Computed values

Calculations on C2Mo3N2Ti (space group #139) with PET-MAD-S 1.6 (machine-learned potential) yield a volume per atom of 10.1 Å^3/atom. With HSE, we obtain for CuAl5 (space group C2/m) (remark: doubtful: it includes the strain energy of another functional's geometry) a ΔH_f of -0.03 eV/atom. With MACE-MPA-0 (machine-learned potential), we obtain for GaIn2La3 (space group #164) a bulk modulus B_0 of 48 GPa. With HSE, we obtain for C4MoTa4 (space group #87) an electronic density of states near the Fermi level (within about 0.2 eV) of 0.182 states/eV per atom, a VRH shear modulus G of 211.7 GPa, a polycrystalline Young's modulus (Hill) of 516.1 GPa, an elastic constant C11 of 610.2 GPa, an elastic constant C12 of 179.4 GPa and an elastic constant C13 of 111.9 GPa. Calculations on LiNaPRb (space group #160) with PET-OMat-S (machine-learned potential) yield a volume per atom of 29.0 Å^3/atom. Calculations on Cs2Se4TlV (space group #121) with PBEsol+U (remark: doubtful) yield a harmonic average of the effective mass of holes over crystal directions of 1.501 m_0. Calculations on Cd2MgSe4Zn (space group #25) with HSE yield a calculated energy band gap of 2.13 eV. With GGA-PBEsol, we obtain for ScGaN2 (space group R-3m) (+1% uniaxial strain along [0001]) a volume per atom of 10.4 Å^3/atom. With r²SCAN, we obtain for Ga2MgN4Si (space group #25) a lowest zone-centre optic mode frequency (negative when imaginary) of 150.8 1/cm, an average lattice thermal conductivity at 300 K of 61.22 W/(m·K) and an average lattice thermal conductivity of the isotopically pure crystal at 300 K of 65.15 W/(m·K). Calculations on CaI6Sr2 (space group #189) with r²SCAN yield a maximum phonon frequency at Γ (simulation cell) of 134.0 1/cm. With PET-OMat-S+D3(BJ) (machine-learned potential), we obtain for sulvanite-type copper niobium sulfide a ΔH_f of -0.59 eV/atom. Calculations on Te4Ti3 (space group #166) with vdW-DF-C09 yield a magnetic moment per atom of 0.48 μ_B/atom.